Calculated properties

formula; symmetry; method; electronic dielectric constant; index of refraction; optical birefringence; sub-bandgap reflectance; α_e [Å³ per formula unit]
orthorhombic BaMn₃(PO₄)₃; Imma, orthorhombic; HSE; 3.27; 1.81; 0.188; 0.083; 25.2